Gd$_2$Pd$_5$Ag in P4/mmm was studied in DFT-r2SCAN, where its shear modulus equals 59 GPa and its Young's modulus equals 153 GPa. Within r2SCAN+rVV10, Na$_2$SrCdAs$_2$ in Pmc2$_1$ is found to have a shear modulus of 22 GPa and a Young's modulus of 55 GPa. KInTe$_2$ in I4/mcm was studied in DFT-r2SCAN, where its shear modulus equals 12 GPa and its Young's modulus equals 29 GPa. Ag2CdSnSe4 in I-4 was studied in r2SCAN+rVV10, where its shear modulus equals 11 GPa and its Young's modulus equals 31 GPa. Within DFT-r2SCAN, NaCl-type ZrP (spin polarization neglected) is found to have a shear modulus of 84 GPa and a Young's modulus of 210 GPa. Within r2SCAN+rVV10, Tl$_2$ZnSiTe$_4$ in I-42m is found to have a shear modulus of 16 GPa and a Young's modulus of 40 GPa. Within DFT-PBE, Sc$_2$RuIn in P4/mmm is found to have a shear modulus of 49 GPa and a Young's modulus of 125 GPa. Within DFT-PBE, EuCo$_2$Si$_2$ in I4/mmm is found to have a shear modulus of 83 GPa and a Young's modulus of 199 GPa.